Computed values

- a-Hf0.65La0.35O0.73N0.73: r²SCAN+rVV10 (remark: a learned potential made the glass) volumetric mass density 8.376 g/cm³, modulus of elasticity in tension 113 GPa, avg. CN of cations 5.76, average distance between bonded atoms 2.274 Å, E_form -2.68 eV per atom
- amorphous 33.3Bi2O3–40TiO2–26.7PbO (mol%): r²SCAN+rVV10 (remark: a learned potential made the glass) volumetric mass density 7.390 g/cm³, modulus of elasticity in tension 47.2 GPa, avg. CN of cations 5.17, average distance between bonded atoms 2.206 Å, E_form -2.00 eV per atom
- Mo55Ni34Co11 metallic glass: r2SCAN (remark: a learned potential made the glass) volumetric mass density 9.747 g/cm³, mean coordination number 12.5, average distance between bonded atoms 2.688 Å, E_form 0.198 eV per atom
- amorphous Al69Ge14Si9B8 oxide: r²SCAN+rVV10 (remark: a learned potential made the glass) volumetric mass density 3.256 g/cm³, modulus of elasticity in tension 127 GPa, avg. CN of cations 4.48, average distance between bonded atoms 1.775 Å, E_form -2.89 eV per atom
- amorphous Ga45Al27Zn18Si10 oxide: r²SCAN+rVV10 (remark: a learned potential made the glass) volumetric mass density 4.342 g/cm³, modulus of elasticity in tension 108 GPa, avg. CN of cations 4.40, average distance between bonded atoms 1.858 Å, E_form -2.38 eV per atom
- amorphous Ta65Sc35 oxide: r²SCAN+rVV10 (remark: a learned potential made the glass) volumetric mass density 6.794 g/cm³, modulus of elasticity in tension 112 GPa, avg. CN of cations 5.83, average distance between bonded atoms 2.021 Å, E_form -3.27 eV per atom
- Fe78B12Zr10 metallic glass: r2SCAN (remark: a learned potential made the glass) volumetric mass density 7.355 g/cm³, mean coordination number 12.3, average distance between bonded atoms 2.586 Å, E_form 0.0377 eV per atom
- amorphous 51.4HfO2–21.5Ta2O5–17.4Al2O3–9.7ZrO2 (mol%): r²SCAN+rVV10 (remark: a learned potential made the glass) volumetric mass density 7.265 g/cm³, modulus of elasticity in tension 123 GPa, avg. CN of cations 5.67, average distance between bonded atoms 2.002 Å, E_form -3.35 eV per atom